First-principles data

When Mn4H5 [P-42m] (at the lattice parameters of Ti4H5) is calculated with PBE, the magnetization M is 1.46 μB/atom. When CrZn2Te3 [Imm2] (at p = 3 GPa) is calculated with PBEsol, the magnetization M is 0.67 μB/atom. When Ba2HfRuO6 [Fm-3m] is calculated with HSE06, the magnetization M is 0.20 μB/atom. When H2PbCr2As2O10 [C2/m] is calculated with PBE, the magnetization M is 0.35 μB/atom. We ran PBE+D3(BJ) on AlVAs2I2 [Amm2] (under uniaxial strain of -3% in the [100] direction) and found that its magnetization M is 0.00 μB/atom. When SrCaHfMnO6 [Pmmm] is calculated with PBE, the magnetization M is 0.30 μB/atom. When RbYCr2O6 [P4/mmm] (AFM stacking of FM (100) layers) is calculated with PBE, the magnetization M is 0.00 μB/atom. When BaCoNiF6 [Cc] is calculated with PBE+U, the magnetization M is 0.11 μB/atom. We ran PBEsol on Li2CoMn3O8 [R3m] and found that its magnetization M is 0.42 μB/atom. We ran PBE on TiMoN2 [P3m1] and found that its magnetization M is 0.05 μB/atom. When FeSn2 [Fmmm] is calculated with rSCAN, the magnetization M is 0.00 μB/atom. We ran WC on PtNi [R-3m] (at the lattice parameters of PtCu) and found that its magnetization M is 0.51 μB/atom. In experiments on unstrained PtNi (disordered, Fm-3m), the saturation moment per atom is 0.25 μB (disordered, vibrating sample magnetometer).